Compound	Case	Method	Remark	In 3d core-level shift (CLS) referenced to the same atom in the defect-free cell [eV]
amorphous HfO2 on amorphous In3GaZn2O8	In atom (bonded to 6 O at 2.14 to 2.37 Å; 2.9 Å from the defect's centre; 2.0 Å into the amorphous In3GaZn2O8 from the interface) at an O vacancy with added H (charge +3; 1.1 Å into the amorphous In3GaZn2O8 from the interface) in a stack	r2SCAN ΔSCF on HSE06 geometries	atoms' shifts narrowly missed their lab check; one small model of the interface; includes a wider rearrangement of the stack; atoms move off their sites; the passivant doesn't stay bonded at the defect	0.72